Simulation summary

glassy InGaZnO$_{4}$, Zn atom (bonded to 4 O; 3.76 Å from the defect) at an O vacancy holding one H (charge +1; as H on metal; the missing O was bonded to 3 In and 1 Zn; nearest metals Zn at 1.8 Å, In at 2.1 Å, In at 2.4 Å, In at 2.5 Å and Ga at 3.6 Å) by r²SCAN (remark: not checked against measurements; a learned potential made the glass; without the cell's charged background, about 0.2 eV higher per unit of positive charge; with the core hole its sign may differ) -> Zn 1s BE shift (initial state only) vs. mean Zn BE of the defect-free film -0.38 eV, Zn 1s binding energy shift in the initial-state approximation, relative to the same atom without the defect -0.02 eV